HSE06 predicts that tetragonal GdYNb$_{2}$O$_{8}$ (I$\bar{4}$m2) (remark: doubtful: it includes the strain energy of another functional's geometry) has an energy of mixing from GdNbO4 and YNbO4 in the I41/amd structure of 1.415 meV/atom.